Computed values

According to rev-vdW-DF2, TiCl2/γ-TiAl(110) (Al-terminated) has a sum of net atomic Bader charges over the adsorbate of -0.50 e, a work function change upon adsorption at one adsorbate per 1.37 nm² of 0.16 eV and a largest harmonic frequency of the adsorbed species of 364 cm-1.